(001) orthorhombic InGdO₃ surface, thickness t = 8.3 Å by DFT (r2SCAN) -> VBM depth below vacuum 5.99 eV
(100) Au₂SrSiSe₄ surface in I222, thickness t = 13.1 Å by r2SCAN+D4 -> VBM depth below vacuum 5.64 eV
(100) Hg₂Cd₂MgSe₅ surface in I4̄m2, thickness t = 4.3 Å by hybrid DFT (HSE06) -> VBM depth below vacuum 6.03 eV
(110) SnAgSb surface in F4̄3m, thickness t = 7.1 Å by DFT (r2SCAN) -> VBM depth below vacuum 4.35 eV
(010) CdSiPAs surface in Cc, thickness t = 8.1 Å by DFT (r2SCAN) -> VBM depth below vacuum 5.36 eV
beta-TeI, isolated sheet, layer count 2 by r2SCAN+D3(BJ) -> VBM depth below vacuum 6.03 eV
(100) SnGe₂ surface in C2/m, 9.0-Å-thick slab passivated with hydrogen by r2SCAN+rVV10 -> VBM depth below vacuum 4.89 eV
(100) Al₃GaInP₅ surface in Imm2, thickness t = 7.8 Å by SCAN+rVV10 -> VBM depth below vacuum 5.75 eV